Calculated properties

Calculations on GeIrF8 in P3121 with r2SCAN+rVV10 yield an average volume per atom of 11.9 Å³ per atom.
With G₀W₀@r2SCAN, before the exciton, we obtain for stishovite (SiO2) in P42/mnm a calculated QP gap E_g (G₀W₀, no e–h interaction) of 9.14 eV.
Calculations on a (01-13)-oriented surface of La2Tc3O9 in P-3c1 with r²SCAN (remark: may be polar) yield a specific surface energy of 1.40 J/m².
Calculations on CoFe3N4 in P-43m with r²SCAN yield a largest atomic magnetic moment of 2.99 Bohr magnetons, a saturation magnetization of 0.17 T, an abs(P(E_F)) of 34 % and an E(lowest non-FM order) − E(FM) of -103 meV per magnetic atom.
Calculations on TaNb2Se5 in P21/m with r2SCAN+rVV10 yield a mass per unit volume of 7.43 g cm⁻³, an energy relative to competing phases of -4 meV/atom and a density of states at the Fermi level of 0.35 per eV per atom.
With r²SCAN, we obtain for half-Heusler LiCdP in F-43m a mass per unit volume of 4.42 g cm⁻³, an energy relative to competing phases of -83 meV/atom and a cohesive energy E_c of 2.58 eV per atom.
Calculations on Cu(SCN)2 in P-1 with r2SCAN+rVV10 yield an E_f of 0.23 eV per atom.
With r2SCAN+D4, we obtain for Sb2As2Se3 in R-3m an average volume per atom of 25.6 Å³ per atom.
Calculations on MgMn2Rh2P4 in P21/m with r2SCAN+rVV10 yield a magnetic moment per atom of 0.00 μB per atom.
Calculations on a (100)-oriented surface of KGaO2 in I-42d with r²SCAN yield a specific surface energy of 1.08 J/m².
With r²SCAN, we obtain for a (010)-oriented surface of Ta24Os5Au3 in C222 a specific surface energy of 2.97 J/m².
With r²SCAN, we obtain for WRu3B in Pm-3m a mass per unit volume of 12.76 g cm⁻³, a cohesive energy E_c of 6.52 eV per atom and a density of states at the Fermi level of 0.616 per eV per atom.